Simulation summary

MoCl3(ads) on Mo(110)
functional: RPBE//rev-vdW-DF2
remark: the same calculation in rev-vdW-DF2 missed its lab check on binding energies; some starts fell apart, so it may be short-lived
harmonic Gibbs free energy of adsorption at 10 Pa and 200 °C: -1.76 eV
harmonic Gibbs free energy of adsorption at 10 Pa and 300 °C: -1.47 eV
harmonic Gibbs free energy of adsorption at 10 Pa and 400 °C: -1.18 eV

c-Si, Y(i) center, charge +1, spin 1, about C3v symmetry, nucleus: Si with 4 Si at 2.31 to 2.35 Å, 4.87 Å from the atom with the most spin, mean of 3 alike
functional: r²SCAN on HSE06 geometries
remark: the ground state is unsure
Voronoi atomic spin population ρ: 0.005 electrons

H-transfer step from adsorbed CH3C(CH2)CH3 to the Ru(0001) surface, CH3C(CH2)CH3* → CH3C(CH2)CH2* + H*
functional: r²SCAN+rVV10//rev-vdW-DF2
remark: the same calculation in rev-vdW-DF2 missed its lab check
reaction barrier measured from the adsorbed reactant: 0.57 eV
apparent activation energy relative to the gas-phase reactant: -1.23 eV

amorphous multicomponent oxide with In, Ga and Zn cations in a mole ratio of 1:3:6, In atom (neighbours O at 2.03, 2.05, 2.09 and 2.17 Å; nearest metal Zn at 3.01 Å; 3.83 Å from the defect) at an O vacancy (charge +1; the missing O was bonded to 1 In, 1 Ga and 1 Zn; nearest metals In at 2.1 Å, Ga at 2.2 Å, Zn at 2.4 Å, Zn at 3.2 Å and Ga at 3.2 Å)
functional: r²SCAN
remark: not checked against measurements; a learned potential made the glass; it may ionize in a larger cell; this method's Ga and In couplings were 30 to 70% too small in two measured radicals; the isotropic part lacks core polarization; this form is never the stable one in HSE06
¹¹⁵In Fermi contact hyperfine coupling: 202 MHz
smallest-magnitude principal value of the ¹¹⁵In hyperfine tensor: 200 MHz
¹¹⁵In A-tensor principal value (middle by absolute value): 200 MHz
principal hyperfine parameter Aii of ¹¹⁵In (largest in magnitude): 206 MHz

non-defect O atom near the interface of a-InGaZnO4 with an a-Al2O3 overlayer, 2.4 Å into the amorphous InGaZnO4 from interface 1, total charge +1, reaction: O-H → H on another O, sought towards the channel's middle
functional: HSE06 + transition-state theory with a kT/h prefactor
remark: one path at one site in one model; may include a change elsewhere in the stack; the products have a lower arrangement; not checked against measurements
log10 of the ZPE-corrected reverse rate constant in s⁻¹ at 125 °C: 9.2
log10 of the ZPE-corrected reverse rate constant in s⁻¹ at 400 °C: 11.0

O vacancy near the interface of monoclinic ZrO2 with its (001) face on amorphous SiO2, a-SiO2 side, 0.6 Å from interface 1, local coordination 1 Si + 1 Zr
functional: HISS
remark: one site in one model; the same calculation in HSE06 missed its lab check
U_eff = E(q+1) + E(q−1) − 2E(q) at q = +1: -0.50 eV
U_eff = E(q+1) + E(q−1) − 2E(q) at q = 0: 0.93 eV

FeSi-type CoSi, Ti(Co) center
functional: GGA-PBEsol
remark: not checked against measurements
minimum principal component of the elastic dipole tensor (positive = expansive): 12.1 eV
second-largest principal component of the elastic dipole tensor (positive if the defect expands the lattice): 12.1 eV
highest principal component of the elastic dipole tensor, P_max (positive for expansion of the host): 18.1 eV

magnesium oxide MgO (space group Fm-3m), B(Mg)–B(Mg) pair, charge 0, C2 symmetry, local vibrational mode: the 3rd highest of 6, shared by the defect's B and B
functional: r²SCAN
remark: its lab check passed, but had no case like this; the structure may be metastable in r2SCAN
harmonic isotope shift for ¹¹B → ¹⁰B at both B atoms of the defect: 22.9 cm^-1

gas-phase electron–CF3CH2CF3 collision process yielding the CF3CH2CF2⁺ fragment ion, a neutral F atom and 2 free electrons, parent molecule: 1,1,1,3,3,3-hexafluoropropane
functional: PBE0-D3(BJ)//ωB97X-D3(BJ)
thermodynamic energy threshold E_thr at 0 K: 13.48 eV

Al-terminated CsCl-type NiAl(100) roughened by 0.75 monolayer of its own atoms on random lattice sites, mean of 2 samples, 131 Å² surface cell
functional: PBEsol + Boltzmann transport
remark: the same calculation in r2SCAN missed its lab check on pure metals
surface diffuseness 1 − p (0 = fully specular): 0.851
(ρ_film − ρ0)·t/2 for a thick film with two identical surfaces: 9.75 μΩ cm nm

wurtzite AlN with Sc on 41.7% of the cation sites, (0001) film at +1% biaxial strain, one quasi-random Al28Sc20N48 cell, uniform polarization reversal through the layered hexagonal structure
functional: DFT-LDA
remark: the same calculation in r2SCAN+rVV10 missed its lab check; real films switch at far lower fields
intrinsic coercive field from max. dE/dP along the path, forward switching: 7.7 MV/cm
intrinsic Ec from the steepest slope of the path (backward): 8.0 MV/cm

amorphous InGaZnO4 of low density (5.53 g/cm³), In atom (bonded to 5 O; 3.88 Å from the defect) at an O vacancy holding one H (charge +1; as H on metal; the missing O was bonded to 3 Ga and 1 Zn; nearest metals Ga at 2.1 Å, Zn at 2.2 Å, Ga at 2.4 Å, Ga at 2.5 Å and Ga at 3.1 Å)
functional: LAK on r²SCAN geometries
remark: such values missed their lab check, which had only other elements; a learned potential made the glass; the structure isn't a minimum in HSE06
indium-115 quadrupolar coupling C_Q: 67 MHz

gas-phase dissociative electron attachment e⁻ + ZrCp2Me → ZrCp2 + CH3⁻
functional: PBE0-D3(BJ)//ωB97X-D3(BJ)
remark: not checked against measurements
thermodynamic energy threshold E_thr at 0 K: 2.86 eV

amorphous GaZnO_x (Ga/Zn = 2/1), H atom (neighbours Ga at 1.63 Å (which has 4 O), Zn at 1.66 Å (3 O); nearest O at 2.55 and 2.62 Å) at an O vacancy holding one H (charge 0; as H on metal; the missing O was bonded to 2 Ga and 1 Zn; nearest metals Zn at 1.8 Å, Ga at 1.8 Å, Ga at 2.4 Å, Ga at 3.0 Å and Ga at 3.3 Å)
functional: HSE06 on r²SCAN geometries
remark: a learned potential made the glass; this form is never the stable one in HSE06
s-channel spin population in the atom's projector augmented-wave sphere: 0.001 electrons

amorphous SiBCN containing 8 atomic percent hydrogen (modeled as Si28B24N54C8H10), reaction Si-N + HF → Si-F + H-N of one molecule with one Si-N bond, single typical site: bond length 1.78 Å, Si under attack with 4 N neighbors, departing N with 3 Si neighbors and angles to the bond of 111° and 122°
functional: r²SCAN+rVV10
remark: the glass is a bond-switching model; this glass's gap and easiest reactions may be those of defects
ΔZPE of the pre-reaction complex (vs. free molecule + bare glass): 0.04 eV
zero-point energy correction to the transition-state energy relative to the free gas and the empty glass: -0.01 eV
ΔZPE of reaction (vs. free molecule + bare glass): 0.12 eV

CH3C(CH3)O* dissociation into CH3CCH3* and O* on the Si-terminated C49-TiSi2(021) surface (a < c < b)
functional: harmonic transition-state theory on optB88-vdW//rev-vdW-DF2
remark: the same calculation in rev-vdW-DF2 missed its lab check on barriers
log10(k_rev/s⁻¹) at 300 °C, per site at unit coverages: 3.8
log10 of the reaction probability per gas-surface collision at 300 °C: 0.0

InGaZnO4 in the R3m structure with 11.1% Ge occupancy of the Zn positions (dopant density 1.4×10²¹ cm⁻³), crystal with separate Ga and Zn layers, neutral dopants in a periodic supercell, undoped r2SCAN lattice parameters, without SOC
functional: HSE06 on r²SCAN geometries
remark: this method missed its lab check
calculated doping-induced change in the separation of the host-like conduction and valence band edges: -0.256 eV

neutral Si–Ge bond hydrolysis in SiF3–GeH3 (SiGe cluster model) in water, extra explicit H2O: 3, medium: pure water, mechanism: associative
functional: ωB97M-V/SMD//B3LYP-D4
remark: this method missed its lab check; the change with temperature is unreliable; ωB97M-V's barriers for Ge and SiGe are far above those from measured etch rates
Gibbs free energy barrier at 80 °C (largest rise from the reactants or any preceding minimum): 84.7 kJ/mol
log10 of the reaction rate per bond in 1/s from the Eyring equation for pure water at 80 °C: 0.3
Gibbs free energy barrier at 160 °C (largest rise from the reactants or any preceding minimum): 97.2 kJ/mol
log10 of the reaction rate per bond in 1/s from the Eyring equation for pure water at 160 °C: 1.2

a-SiC:H with 42 at.% H (modeled as Si40C44H60), one He atom, most favorable site in one cell, center to nearest glass atom 2.89 Å before insertion, shortest contact after insertion 2.89 Å for He–H
functional: r²SCAN+rVV10
remark: not checked against measurements; the glass is a bond-switching model
gas insertion energy E_ins (w.r.t. the free gas, negative for binding): -0.04 eV
zero-point vibrational energy (ZPVE) correction to the solution energy: 0.01 eV

elementary step *C2H4 → *CH2CH + *H on tetragonal-phase MoSi2(110) with mixed Mo/Si termination
functional: rev-vdW-DF2
C–H distance in the transition state, breaking bond: 1.76 Å
imaginary frequency of the transition state (magnitude, rigid slab): 787 cm^-1
transition-state net Bader charge of the adsorbate: -1.64 e
ΔZPE‡ (forward): -0.14 eV

iridium silicide IrSi (space group Pnma), bound C–vacancy pair, with the vacancy on the Si site,, C adjacent to 4 Ir, counting the cost of creating the vacancy, diamond as C source, pure Si as sink for the removed atom
functional: RPBE on rescaled r²SCAN geometries
remark: not checked against measurements
heat of solution without zero-point correction: 3.89 eV

nickel silicide NiSi (space group Pnma), substitutional B (B_Ni) in the off-centre configuration
functional: RPBE + defect scattering theory
remark: not checked against measurements
Tr(Δρ0)/(3c) (c → 0): 30.6 μΩ cm per at.%

adsorption layer of NH3 on the (210) facet of HfSi (silicon termination, cell edges b < c < a), surface cell area 1.07 nm²
functional: r²SCAN+rVV10//rev-vdW-DF2
remark: not checked against measurements
average chemisorption or physisorption energy per adsorbate at 0.9 per nm², negative if bound: -1.43 eV
average chemisorption or physisorption energy per adsorbate at 1.9 per nm², negative if bound: -1.36 eV
average chemisorption or physisorption energy per adsorbate at 2.8 per nm², negative if bound: -1.29 eV
average chemisorption or physisorption energy per adsorbate at 3.7 per nm², negative if bound: -1.23 eV
average chemisorption or physisorption energy per adsorbate at 4.7 per nm², negative if bound: -1.06 eV
average chemisorption or physisorption energy per adsorbate at 5.6 per nm², negative if bound: -0.94 eV

the gas-phase reaction [Sn(NH2)2]2 → 2 Sn(NH2)2
functional: a collision-limit estimate on CCSD(T)//PBE0-D3(BJ)
remark: not checked against measurements
log10 of an upper bound on the high-pressure rate constant in s⁻¹ at 200 °C: 3.9
log10 of an upper bound on the high-pressure rate constant in s⁻¹ at 300 °C: 6.7
log10 of an upper bound on the high-pressure rate constant in s⁻¹ at 400 °C: 8.6